Simulation summary

Ti at the Σ9 (111)/(-1-15)[1-10] asymmetric tilt grain boundary in fcc Cu (most stable site, one solute atom per 1.00 nm²) was studied in r2SCAN meta-GGA, where its solute-to-nearest-Cu distance for the Ti solute equals 2.55 Å, its Ti solute charge from Bader analysis equals 1.40 e, its μ$_{Hirshfeld}$(Ti solute) equals 0.00 μ_B and its site volume of the Ti solute from Voronoi tessellation equals 13.2 Å^3.